Q: What does PBEsol give for HgAg2Cl3I (space group P1, triclinic)?
A: The conduction-band effective mass is 0.31 m_e.

Task: estimate the r2SCAN+D3(BJ) result for Au2Ag2TeSe (space group Cmm2, orthorhombic).
Answer: conduction-band effective mass 0.16 m_e